Computed values

rhombohedral Al₄C₃ (space group R-3m), under +2.25% shear between [0001] and [11-20] / DFT-LDA / hole effective mass m_h* harmonically averaged over directions 0.766 m_0 / E(ε) − E(0) 1.939 meV per atom / σ_shear 2.447 GPa
In3AlGaP2As3 (space group Pm), -0.8% uniaxial strain along [001] / DFT (PBEsol) (remark: doubtful: the gap is so narrow that the bands may be inverted) / hole effective mass m_h* harmonically averaged over directions 0.080 m_0
ScOF (space group Pmmn) / HSE06+D3(BJ) (remark: doubtful) / hole effective mass m_h* harmonically averaged over directions 1.338 m_0
coesite (SiO₂), uniaxial [001] strain of -2.4%, laterally clamped / DFT (r2SCAN) / hole effective mass m_h* harmonically averaged over directions 3.271 m_0 / E(ε) − E(0) 3.893 meV per atom / applied uniaxial stress (σ > 0 for tension) -4.061 GPa
In₂GaAlP₄ (space group R3m) / LAK / hole effective mass m_h* harmonically averaged over directions 0.307 m_0
Cs₄CdIn₂Cl₁₂ (space group R-3m), using the Cs₄CdBi₂Cl₁₂ cell parameters / MS0 (remark: doubtful) / hole effective mass m_h* harmonically averaged over directions 2.400 m_0
Cs₃VO₄ (space group Imm2), using the Cs₃TaO₄ cell parameters / HLE17 (remark: doubtful) / hole effective mass m_h* harmonically averaged over directions 7.227 m_0
BeSnZnSe₃ (space group P3m1) / DFT (r2SCAN) (remark: doubtful: it relaxed to a cell whose proportions differ from the given one's by over 8%) / hole effective mass m_h* harmonically averaged over directions 0.385 m_0
Pb3SnMgTe5 (space group R3m) / DFT (r2SCAN) / hole effective mass m_h* harmonically averaged over directions 0.125 m_0
Ba₃Bi₄O₉ (space group R32) / DFT (PBEsol) / hole effective mass m_h* harmonically averaged over directions 0.474 m_0
GdInS2 (space group R-3m) / hybrid DFT (HSE06) / hole effective mass m_h* harmonically averaged over directions 0.278 m_0 / largest on-site spin moment 6.867 Bohr magnetons
Ag₃AsSe₃ (space group R3c), -0.75% (0001) biaxial strain / mBJ / hole effective mass m_h* harmonically averaged over directions 0.460 m_0
As4S3Te3 (space group Cm), on the lattice of Sb4S3Te3 / rev-vdW-DF2 (remark: doubtful: the gap is so narrow that the bands may be inverted) / hole effective mass m_h* harmonically averaged over directions 0.703 m_0
ordered NaSe₀.₅S₀.₅ (space group P6₃mc), +1.6% (10-10) biaxial strain, out-of-plane dimension fixed / DFT-LDA / hole effective mass m_h* harmonically averaged over directions 0.570 m_0 / E(ε) − E(0) 1.562 meV per atom / avg. in-plane stress (+ = tension) 1.024 GPa
Zr2TiS4Se2 (space group P3m1) / AK13 / hole effective mass m_h* harmonically averaged over directions 0.408 m_0
C₁₆H₂Br₂F₁₀N₄ (space group P-1), at 6 GPa / r²SCAN+D3(BJ) / hole effective mass m_h* harmonically averaged over directions 2.788 m_0
SnFBr (space group C2/m) / TASK / hole effective mass m_h* harmonically averaged over directions 0.766 m_0
LiScSn2O6 (space group R3) / DFT-LDA (remark: doubtful) / hole effective mass m_h* harmonically averaged over directions 3.363 m_0
SnPbGe₄Si₁₀ (space group Amm2), -0.75% (010) biaxial strain / DFT (r2SCAN) / hole effective mass m_h* harmonically averaged over directions 0.159 m_0 / E(ε) − E(0) 1.545 meV per atom / avg. in-plane stress (+ = tension) -1.407 GPa
Cd2HgZnS4 (space group Pm) / DFT (r2SCAN) / hole effective mass m_h* harmonically averaged over directions 0.363 m_0
CsGaTe₂ (space group Ama2) / mBJ / hole effective mass m_h* harmonically averaged over directions 1.151 m_0
ordered In₀.₂₅Ga₀.₇₅N (space group R3m), under +1.5% shear between [0001] and [1-100] / DFT (PBEsol) / hole effective mass m_h* harmonically averaged over directions 0.309 m_0 / E(ε) − E(0) 0.623 meV per atom / σ_shear 1.080 GPa
Pb3ZrTi2O9 (space group P4/mmm) / DFT (PBEsol) / hole effective mass m_h* harmonically averaged over directions 0.422 m_0
BaAl2ZrO6 (space group P21/c) / r²SCAN+rVV10 / hole effective mass m_h* harmonically averaged over directions 1.497 m_0
MgBePb₂P₄ (space group I-4) / GLLB-SC / hole effective mass m_h* harmonically averaged over directions 0.186 m_0
Ba₃HfTi₂O₉ (space group Amm2), -2.25% (010) biaxial strain, out-of-plane dimension fixed / DFT (PBEsol) / hole effective mass m_h* harmonically averaged over directions 1.223 m_0 / E(ε) − E(0) 17.51 meV per atom / avg. in-plane stress (+ = tension) -9.518 GPa
Li₄OBr₂ (space group I4/mmm), +2% (110) biaxial strain / r²SCAN-L (remark: doubtful) / hole effective mass m_h* harmonically averaged over directions 2.499 m_0
Lu3Cu3SeS5 (space group P31m) / DFT (r2SCAN) / hole effective mass m_h* harmonically averaged over directions 0.544 m_0
YAlN₂ (space group C2/m), using the YScN₂ cell parameters / DFT (r2SCAN) / hole effective mass m_h* harmonically averaged over directions 0.454 m_0
SrZrP₂O₈ (space group P-3m1) / BEEF-vdW / hole effective mass m_h* harmonically averaged over directions 2.320 m_0
CBrAs (space group R3m) / GLLB-SC / hole effective mass m_h* harmonically averaged over directions 1.518 m_0
C4H10N4O2 (space group P21/c) / r²SCAN+D3(BJ)-ATM (remark: doubtful) / hole effective mass m_h* harmonically averaged over directions 5.695 m_0